Task: estimate the HSE06 result for substitutional As on the In site (AsIn) in indium gallium zinc oxide (space group #160) (ordered cell, defect charge +2) (remark: its small supercell probably lowers the symmetry).
Answer: on-site force constant of As along the softest direction 24.8 eV/Å², intermediate principal value of the onsite force-constant tensor Φ_ii of the arsenic atom 30.8 eV/Å² and largest eigenvalue of the on-site force-constant matrix of As 30.9 eV/Å²

Task: estimate the r2SCAN result for substitutional As on the Al site (AsAl) in zinc-blende aluminum phosphide (space group #216) (electrically neutral).
Answer: As self-force constant (same in all directions) 8.8 eV/Å²

Task: estimate the r2SCAN result for substitutional As on the Ge site (AsGe) in rutile germania (net charge +1 e).
Answer: on-site force constant of As along the softest direction 28.0 eV/Å², intermediate principal value of the onsite force-constant tensor Φ_ii of the arsenic atom 31.5 eV/Å² and largest eigenvalue of the on-site force-constant matrix of As 44.4 eV/Å²

Task: estimate the r2SCAN result for an As interstitial (As_i) in diamond-cubic germanium (space group #227) (net charge -1 e) (remark: rough, as an atom is too loosely held to be harmonic).
Answer: on-site force constant of As along the softest direction 6.4 eV/Å², intermediate principal value of the onsite force-constant tensor Φ_ii of the arsenic atom 9.9 eV/Å² and largest eigenvalue of the on-site force-constant matrix of As 16.3 eV/Å²

Task: estimate the r2SCAN result for As on N's site in wurtzite GaN (space group P63mc) (neutral).
Answer: on-site force constant of As along the softest direction 21.8 eV/Å², intermediate principal value of the onsite force-constant tensor Φ_ii of the arsenic atom 21.8 eV/Å² and largest eigenvalue of the on-site force-constant matrix of As 22.4 eV/Å²

Q: What does HSE06 give for interstitial As in zinc-blende BP (space group F-43m) (charge -1) (remark: from a small supercell, whose images affect the defect strongly)?
A: The on-site force constant of As along the softest direction is 9.3 eV/Å², the intermediate principal value of the onsite force-constant tensor Φ_ii of the arsenic atom is 26.6 eV/Å² and the largest eigenvalue of the on-site force-constant matrix of As is 36.9 eV/Å².

Task: estimate the HSE06 result for substitutional As on the Si site (AsSi) in 4H-silicon carbide (4H polytype, quasicubic silicon site, +1 charge state).
Answer: on-site force constant of As along the softest direction 30.0 eV/Å², intermediate principal value of the onsite force-constant tensor Φ_ii of the arsenic atom 30.5 eV/Å² and largest eigenvalue of the on-site force-constant matrix of As 30.5 eV/Å²

Task: estimate the r2SCAN result for an As interstitial (As_i) in beta-silicon nitride (space group #176) (net charge: +2, unpaired electrons: 1) (remark: rough, as an atom is too loosely held to be harmonic).
Answer: on-site force constant of As along the softest direction 1.8 eV/Å², intermediate principal value of the onsite force-constant tensor Φ_ii of the arsenic atom 7.2 eV/Å² and largest eigenvalue of the on-site force-constant matrix of As 7.2 eV/Å²

Q: What does r2SCAN give for substitutional As on the O site (AsO) in monoclinic hafnia (space group #14) (3-fold O site, q = -1, relaxed with As off-center)?
A: The on-site force constant of As along the softest direction is 10.1 eV/Å², the intermediate principal value of the onsite force-constant tensor Φ_ii of the arsenic atom is 12.3 eV/Å² and the largest eigenvalue of the on-site force-constant matrix of As is 32.7 eV/Å².

Task: estimate the HSE06 result for substitutional As on the Zn site (AsZn) in zincite (zinc oxide) (net charge +3 e).
Answer: on-site force constant of As along the softest direction 45.1 eV/Å², intermediate principal value of the onsite force-constant tensor Φ_ii of the arsenic atom 47.7 eV/Å² and largest eigenvalue of the on-site force-constant matrix of As 47.7 eV/Å²

Task: estimate the PBEsol result for substitutional As on the Ga site (AsGa) in zinc-blende gallium phosphide (electrically neutral) (remark: from a small supercell, whose images affect the defect strongly; the force constants are rough).
Answer: As self-force constant (same in all directions) 8.8 eV/Å²

Q: What does PBEsol give for substitutional As on the O site (AsO) in corundum (aluminum oxide) (net charge -1 e)?
A: The on-site force constant of As along the softest direction is 11.9 eV/Å², the intermediate principal value of the onsite force-constant tensor Φ_ii of the arsenic atom is 32.0 eV/Å² and the largest eigenvalue of the on-site force-constant matrix of As is 44.6 eV/Å².

Q: What does r2SCAN give for substitutional As on the Zr site (AsZr) in monoclinic zirconium dioxide (space group #14) (net charge -1 e)?
A: The on-site force constant of As along the softest direction is 17.5 eV/Å², the intermediate principal value of the onsite force-constant tensor Φ_ii of the arsenic atom is 20.7 eV/Å² and the largest eigenvalue of the on-site force-constant matrix of As is 24.2 eV/Å².

Task: estimate the r2SCAN result for zinc-blende aluminum arsenide.
Answer: As self-force constant (same in all directions) 11.1 eV/Å²